Computed values

Q: What does PBEsol give for KInP₂S₇ (space group C2, #5) ((010) plane strained biaxially by -3%)?
A: The electron effective mass is 1.27 mₑ.

Q: What does PBE give for ordered Sc₀.₅In₀.₅N (space group R3̄m, #166) (+4.5% uniaxial strain parallel to [11̄00])?
A: The electron effective mass is 0.21 mₑ.

Q: What does LDA give for CuSbI₄ (space group P2/m, #10)?
A: The electron effective mass is 0.22 mₑ.

Task: estimate the r2SCAN result for LiLa₂FeO₆ (space group R3̄, #148).
Answer: electron effective mass 1.49 mₑ